Formula & System & Method & Remark & Result \\
\hline
amorphous InGaZnO4 generated with a cooling rate of 3 K/ps & O atom (bonded to 2 In, 1 Ga and 1 Zn at 1.88 to 2.21 Å), no defects, quench #8 & LAK on r2SCAN geometries & such values missed their lab check; a learned potential made the glass; the sign means little, as η is near 1 & C_Q(¹⁷O) 1.70 MHz \\
Ga2O3 with an amorphous structure & O atom (bonded to 3 Ga; 3.59 Å from the defect) at an O vacancy holding one H (charge +1; as H on metal; the missing O was bonded to 3 Ga; nearest metals Ga at 1.7 Å, Ga at 1.9 Å, Ga at 2.5 Å, Ga at 3.1 Å and Ga at 3.5 Å) & HSE06 on r2SCAN geometries & such values missed their lab check; a learned potential made the glass & C_Q(¹⁷O) 6.03 MHz \\
In-Ga-Zn oxide (amorphous, 2:1:2 metal atomic ratio) & O atom (bonded to 1 In, 1 Ga and 1 Zn; 2.72 Å from the defect) at an O vacancy holding two H (charge +2; as one H on metal and a hydroxyl; the missing O was bonded to 2 In, 1 Ga and 1 Zn; nearest metals Zn at 1.9 Å, In at 2.2 Å, Ga at 2.4 Å, In at 2.6 Å and Zn at 3.2 Å) & LAK on r2SCAN geometries & such values missed their lab check; a learned potential made the glass & C_Q(¹⁷O) 4.13 MHz \\
In-Ga-Zn oxide (amorphous, 4:1:1 metal atomic ratio) & O atom (bonded to 3 In and 1 Zn at 2.06 to 2.34 Å), no defects, quench #3 & HSE06 on r2SCAN geometries & such values missed their lab check; a learned potential made the glass; the sign means little, as η is near 1 & C_Q(¹⁷O) -2.15 MHz \\
In-Ga-Zn oxide (amorphous, 3:1:2 metal atomic ratio) & O atom (bonded to 2 In and 1 Ga at 1.85 to 2.08 Å), no defects, quench #5 & DFT (r2SCAN) & such values missed their lab check; a learned potential made the glass & C_Q(¹⁷O) 4.82 MHz; electric field gradient asymmetry parameter 0.50 \\
amorphous InZnO_x (In/Zn = 5/1) & O atom (bonded to 3 In and 1 Zn; 2.88 Å from the defect) at interstitial H (charge +1; as a hydroxyl; nearest metals In at 2.4 Å, Zn at 2.5 Å, In at 2.6 Å, Zn at 2.9 Å and In at 3.2 Å) & HSE06 on r2SCAN geometries & such values missed their lab check; a learned potential made the glass & C_Q(¹⁷O) 1.52 MHz \\
In-Ga-Zn oxide (amorphous, 10:1:1 metal atomic ratio) & O atom (bonded to 2 In and 1 Ga; to 3 In and 1 Ga without the defect; 3.08 Å from the defect) at an O vacancy holding one H (charge +1; as H on metal; the missing O was bonded to 3 In and 1 Zn; nearest metals In at 2.1 Å, In at 2.2 Å, Zn at 2.4 Å, In at 2.8 Å and In at 3.4 Å) & HSE06 on r2SCAN geometries & such values missed their lab check; a learned potential made the glass & C_Q(¹⁷O) 4.48 MHz \\
amorphous In-Ga oxide (In:Ga = 1:1) & O atom (bonded to 2 In and 2 Ga at 1.94 to 2.23 Å), defect-free, quenched sample 3 & HSE06 on r2SCAN geometries & such values missed their lab check; a learned potential made the glass & C_Q(¹⁷O) 2.40 MHz \\
In-Ga-Zn oxide (amorphous, 2:2:1 metal atomic ratio) & O atom (bonded to 1 In and 2 Ga at 1.84 to 2.12 Å) (the lower in coupling of 2 such), no defects, quench #4 & DFT (r2SCAN) & such values missed their lab check; a learned potential made the glass & C_Q(¹⁷O) 5.58 MHz; electric field gradient asymmetry parameter 0.28 \\
In-Ga-Zn oxide (amorphous, 1:3:2 metal atomic ratio) & O atom (bonded to 1 In, 1 Ga and 2 Zn at 1.82 to 2.17 Å), no defects, quench #2 & r2SCAN with semicore states & such values missed their lab check; a learned potential made the glass & C_Q(¹⁷O) -3.15 MHz \\
amorphous InGaO_x (In/Ga = 1/5) & O atom (bonded to 2 In and 1 Ga; 2.66 Å from the defect) at interstitial H (charge -1; as a hydroxyl; nearest metals Ga at 2.5 Å, In at 2.5 Å, Ga at 2.5 Å, Ga at 2.8 Å and In at 2.9 Å) & LAK on r2SCAN geometries & such values missed their lab check; a learned potential made the glass; metals trap two of the electrons, and in HSE06 such forms are almost never as stable as charge +1 & C_Q(¹⁷O) 5.81 MHz \\
In-Ga-Zn oxide (amorphous, 2:1:1 metal atomic ratio) & O atom (bonded to 1 In, 1 Ga and 2 Zn; 3.87 Å from the defect) at interstitial H (charge -1; as H on metal; nearest metals In at 1.8 Å, In at 1.9 Å, Ga at 2.8 Å, In at 3.4 Å and Ga at 3.5 Å) & LAK on r2SCAN geometries & such values missed their lab check; a learned potential made the glass; usually not the lowest form at this charge & C_Q(¹⁷O) -2.79 MHz \\